Computed values

NiHg (space group Pm-3m), (210) surface, no spin by r2SCAN => γ_surf 0.96 J/m²
Rb3ScP2O8 (space group P-3m1, trigonal) by HSE06 => computed direct gap E_g^dir 6.28 eV
NbTi3Hf2C2N4 (space group P-3m1, trigonal) by PBEsol => mass density 8.92 g/cm³, energy relative to competing phases 46 meV/atom, density of states at the Fermi level 0.35 per eV per atom
double perovskite TiZnLa2O6 by HSE06 => net magnetic moment μ 0.00 μ_B/atom